formula	case	method	remark	initial-state O 1s binding-energy shift (relative to its element's mean in the defect-free film) [eV]	initial-state O 1s binding-energy shift (relative to the same atom without the defect) [eV]
amorphous InGaZnO4 quenched at 270 K/ps	O atom (bonded to 2 In and 1 Zn; to 3 In and 1 Zn without the defect; 2.72 Å from the defect) at interstitial H (charge -1; as a hydroxyl; nearest metals Zn at 2.5 Å, In at 2.5 Å, In at 2.7 Å, Zn at 2.7 Å and Zn at 2.8 Å)	r²SCAN	not checked against measurements; a learned potential made the glass; the structure isn't a minimum in HSE06; it may ionize in a larger cell; metals trap two of the electrons, and in HSE06 such forms are almost never as stable as charge +1; includes a lasting rearrangement of the glass; without the cell's charged background, about 0.2 eV higher per unit of positive charge; with the core hole its sign may differ	-0.49	-0.21